Computed values

Crystal & Symmetry & Case & Functional & Result \\
\hline
Sc5Mg2Rh2Pt & P4/mbm & - & DFT (r2SCAN) & density of states at the Fermi level with spin-orbit coupling 0.85 per eV per atom; binding energy per atom relative to free atoms (SOC included) 4.59 eV/atom \\
NiTiSnS3 & P21/m & 119Sn Mössbauer spectrum & DFT (r2SCAN) & Sn Mössbauer isomer shift with respect to CaSnO3 or SnO2 3.59 mm/s; Sn quadrupole splitting 1.14 mm/s; EFG Vzz (Sn) -13.1 ×10²¹ V/m²; asymmetry parameter of the electric field gradient at Sn 0.54 \\
LiSn2F5 & Cc & - & DFT (r2SCAN) & theoretical spin-orbit-corrected direct band-gap energy 3.91 eV \\
YMgRh4Sb2 & R-3m & - & DFT (r2SCAN) & density of states at the Fermi level with spin-orbit coupling 0.52 per eV per atom \\